According to rev-vdW-DF2, the band of the bend of CH bonded to two C and Hf (the 5th highest in wavenumber of 7 such; one mode per cell) at the reacting site after the step O-H* + Hf(MeCp)2Me(OMe) → O-Hf(MeCp)Me(OMe)* + MeCpH on SiO2(101) (α-cristobalite, 4.9 single silanols/nm²) (1.6 nm² surface cell) (remark: such values missed their lab check in r2SCAN+rVV10; the product may have lower forms) has a harmonic frequency of 884 cm^-1.